DFT results

crystal; system; method; remark; result
alpha-gallium nitride; substitutional Zn on the Ga site, total magnetization (μB): 1 for q = 0, 0 for q = -1; r2SCAN; "depends on the cell's size; such values missed their lab check"; luminescence band width at 0 K for capture of an electron by the defect with charge 0 0.29 eV
InGaZnO4 in a low-density amorphous state at 5.24 g/cm³; "Zn atom (bonded to 3 O and 1 H; to 4 O without the defect; 1.75 Å from the defect) at interstitial H (charge -1; as H on metal; nearest metals Ga at 1.6 Å, Zn at 1.7 Å, In at 3.3 Å, Ga at 3.4 Å and In at 3.4 Å)"; HSE06 on r2SCAN geometries; "such values missed their lab check; a learned potential made the glass; usually not the lowest form at this charge"; nuclear quadrupole coupling constant C_Q of ⁶⁷Zn -21.1 MHz
monoclinic (P21/c) ZrO2 with Al on 12.5% and Ti on 6.25% of cation sites and compensating vacancies on 3.12% of O sites; fully relaxed, single Zr26Al4Ti2O62 SQS; r2SCAN+rVV10; -; "effective number of nearest neighbors of O 3.1; mean bond length at O sites 2.075 angstrom"
Si-Ge bond breaking by H2O in the water-solvated SiH2(OH)-Ge(SiH3)3 cluster model of SiGe; alternative direct route with no adduct rather than the lowest route found, in neat water with 3 additional explicit waters; r2SCAN-D4/SMD//B3LYP-D4; "this method missed its lab check; ωB97M-V's barriers for Ge and SiGe are far above those from measured etch rates"; largest free energy barrier at 25 °C measured from the reactants or any preceding minimum 49.8 kJ mol⁻¹